Simulation summary

Q: What does rev-vdW-DF2 give for an ordered monolayer of the amine C10H6F17N (R-NH2 → RNH2*, R = 1H,1H,2H,2H-perfluorodecyl) on bare GaN(10-10) (2.43 molecules per nm², 2 per cell) (remark: this kind of calculation missed its lab check; protons moved, so the layer isn't quite the equation's product)?
A: The monolayer thickness (top atom of the uncoated surface to top atom of the molecules, excluding H) is 10.1 Å.

Q: What does rev-vdW-DF2 give for an ordered monolayer of the amine C8H19N (R-NH2 → RNH2*, R = octyl) on clean Cu(110) (packing density 3.72 molecules/nm², 1 per supercell) (remark: this kind of calculation missed its lab check)?
A: The monolayer thickness (top atom of the uncoated surface to top atom of the molecules, excluding H) is 8.7 Å.